Calculated properties

Ru2SiGe [P-3m1, trigonal] | rev-vdW-DF2 (remark: doubtful: it includes the strain energy of another functional's geometry) | formation enthalpy -0.39 eV/atom
NbWB2 [P1, triclinic], ordered P1 structure with 55% unlike-atom pairs | r²SCAN | formation enthalpy -0.63 eV/atom
Nb8Ru [I4/mmm] | PET-MAD-S 1.6 (machine-learned potential) | formation enthalpy -0.10 eV/atom
La4Au3Cu [Pmm2] | optB88-vdW (remark: doubtful: it includes the strain energy of another functional's geometry) | formation enthalpy -0.66 eV/atom